At the r2SCAN, against HSE06's band edges level, Ni on Cu's site in CuAlTe2 in I-42d shows a depth of the donor charge transition level from the CBM of 1.80 eV, an E_A − E_V of 1.33 eV, a distance of the deepest charge transition level from the closer band edge of 0.87 eV, an E_peak of the acceptor emission of 1.14 eV and a classical capture barrier of 1.76 eV.
According to r2SCAN, against HSE06's band edges, interstitial Cu (Cuᵢ) in Tm₂YSiO₅N in Cc (remark: 4f levels left out) has a depth of the donor charge transition level from the CBM of 1.63 eV, a distance of the deepest charge transition level from the closer band edge of 1.63 eV and an E_A − E_V of 3.95 eV.